First-principles data

Formula & Symmetry & Case & Method & Remark & Energy difference ΔE with respect to the Cmm2 ordered configuration [meV atom⁻¹] \\
\hline
Li3NbS2Se2 & Cc, #9 & 53% unlike-species pairs, Cc ordering & PBE0 & doubtful: it includes the strain energy of another functional's geometry & 0.971 \\
Cu3VSe2Te2 & Cmm2, #35 & P1 ordering & DFT-PBEsol & - & 0.000 \\